First-principles data

[r2SCAN+rVV10] glassy Hf-doped La2O3 (17 cation % Hf) (remark: a learned potential made the glass): 300 K min. thermal conductivity (Cahill-Pohl) = 0.71 W/(m·K), Cahill–Pohl κ_min(T → ∞) = 0.77 W/(m·K), longitudinal acoustic velocity = 4.43 km s⁻¹, shear-wave velocity V_S = 2.20 km s⁻¹
[r2SCAN+rVV10] glassy Zr-Ta-Lu-O (cation ratio Zr:Ta:Lu = 72:21:7) (remark: a learned potential made the glass): 300 K min. thermal conductivity (Cahill-Pohl) = 0.97 W/(m·K), Cahill–Pohl κ_min(T → ∞) = 1.1 W/(m·K), longitudinal acoustic velocity = 5.22 km s⁻¹, shear-wave velocity V_S = 2.76 km s⁻¹
[r2SCAN+rVV10] glassy silicon-tellurium-selenium (32 at.% Si, 63 at.% Te and 5 at.% Se) (remark: a learned potential made the glass; its conductivities tend to be high): 300 K min. thermal conductivity (Cahill-Pohl) = 0.23 W/(m·K), Cahill–Pohl κ_min(T → ∞) = 0.24 W/(m·K), longitudinal acoustic velocity = 2.20 km s⁻¹, shear-wave velocity V_S = 1.22 km s⁻¹
[r2SCAN+rVV10] glassy Si0.105C0.895:H (5 at.% H, mass density 2.803 g cm⁻³) (remark: a learned potential made the glass): 300 K min. thermal conductivity (Cahill-Pohl) = 1.9 W/(m·K), Cahill–Pohl κ_min(T → ∞) = 4.0 W/(m·K), longitudinal acoustic velocity = 12.8 km s⁻¹, shear-wave velocity V_S = 7.71 km s⁻¹
[r2SCAN+rVV10] glassy In-W-Ge-Si-O (cation ratio In:W:Ge:Si = 65:18:11:6) (remark: a learned potential made the glass): 300 K min. thermal conductivity (Cahill-Pohl) = 0.77 W/(m·K), Cahill–Pohl κ_min(T → ∞) = 0.83 W/(m·K), longitudinal acoustic velocity = 4.29 km s⁻¹, shear-wave velocity V_S = 2.14 km s⁻¹
[r2SCAN+rVV10] glassy Si40.6O16N43.4 (remark: a learned potential made the glass): 300 K min. thermal conductivity (Cahill-Pohl) = 1.5 W/(m·K), Cahill–Pohl κ_min(T → ∞) = 2.2 W/(m·K), longitudinal acoustic velocity = 9.27 km s⁻¹, shear-wave velocity V_S = 5.24 km s⁻¹
[r2SCAN+rVV10] glassy Sn-Ga-Si-O (cation ratio Sn:Ga:Si = 55:25:20) (remark: a learned potential made the glass): 300 K min. thermal conductivity (Cahill-Pohl) = 1.0 W/(m·K), Cahill–Pohl κ_min(T → ∞) = 1.2 W/(m·K), longitudinal acoustic velocity = 5.46 km s⁻¹, shear-wave velocity V_S = 2.90 km s⁻¹
[r2SCAN+rVV10] amorphous Nb57Ti43 oxide (remark: a learned potential made the glass): 300 K min. thermal conductivity (Cahill-Pohl) = 0.94 W/(m·K), Cahill–Pohl κ_min(T → ∞) = 1.1 W/(m·K), longitudinal acoustic velocity = 5.14 km s⁻¹, shear-wave velocity V_S = 2.77 km s⁻¹
[r2SCAN+rVV10] glassy germanium-arsenic-sulfur (38 at.% Ge, 32 at.% As and 30 at.% S) (remark: a learned potential made the glass; its conductivities tend to be high): 300 K min. thermal conductivity (Cahill-Pohl) = 0.46 W/(m·K), Cahill–Pohl κ_min(T → ∞) = 0.48 W/(m·K), longitudinal acoustic velocity = 3.37 km s⁻¹, shear-wave velocity V_S = 1.90 km s⁻¹
[r2SCAN+rVV10] glassy ITZO (Sn:In:Zn = 65:24:11) (remark: a learned potential made the glass): 300 K min. thermal conductivity (Cahill-Pohl) = 0.94 W/(m·K), Cahill–Pohl κ_min(T → ∞) = 1.0 W/(m·K), longitudinal acoustic velocity = 5.09 km s⁻¹, shear-wave velocity V_S = 2.60 km s⁻¹
[r2SCAN+rVV10] glassy Nb-Te-O (cation ratio Nb:Te = 27:73) (remark: a learned potential made the glass): 300 K min. thermal conductivity (Cahill-Pohl) = 0.66 W/(m·K), Cahill–Pohl κ_min(T → ∞) = 0.69 W/(m·K), longitudinal acoustic velocity = 3.54 km s⁻¹, shear-wave velocity V_S = 2.06 km s⁻¹
[r2SCAN+rVV10] amorphous Ga19Se81 (remark: a learned potential made the glass; its conductivities tend to be high): 300 K min. thermal conductivity (Cahill-Pohl) = 0.28 W/(m·K), Cahill–Pohl κ_min(T → ∞) = 0.28 W/(m·K), longitudinal acoustic velocity = 2.31 km s⁻¹, shear-wave velocity V_S = 1.25 km s⁻¹
[r2SCAN+rVV10] glassy arsenic-selenium-sulfur (37 at.% As, 24 at.% Se and 39 at.% S) (remark: a learned potential made the glass; its conductivities tend to be high): 300 K min. thermal conductivity (Cahill-Pohl) = 0.29 W/(m·K), Cahill–Pohl κ_min(T → ∞) = 0.30 W/(m·K), longitudinal acoustic velocity = 2.37 km s⁻¹, shear-wave velocity V_S = 1.26 km s⁻¹
[r2SCAN+rVV10] glassy silicon-nitrogen-oxygen-hydrogen (58 at.% Si, 15 at.% N, 10 at.% O and 17 at.% H, mass density 2.235 g cm⁻³) (remark: a learned potential made the glass): 300 K min. thermal conductivity (Cahill-Pohl) = 1.1 W/(m·K), Cahill–Pohl κ_min(T → ∞) = 1.4 W/(m·K), longitudinal acoustic velocity = 7.00 km s⁻¹, shear-wave velocity V_S = 4.07 km s⁻¹
[r2SCAN+rVV10] amorphous Ge40S33Te27 (remark: a learned potential made the glass; its conductivities tend to be high): 300 K min. thermal conductivity (Cahill-Pohl) = 0.33 W/(m·K), Cahill–Pohl κ_min(T → ∞) = 0.34 W/(m·K), longitudinal acoustic velocity = 2.69 km s⁻¹, shear-wave velocity V_S = 1.52 km s⁻¹
[r2SCAN+rVV10] amorphous Nb51Ti49 oxide (remark: a learned potential made the glass): 300 K min. thermal conductivity (Cahill-Pohl) = 0.99 W/(m·K), Cahill–Pohl κ_min(T → ∞) = 1.1 W/(m·K), longitudinal acoustic velocity = 5.34 km s⁻¹, shear-wave velocity V_S = 2.89 km s⁻¹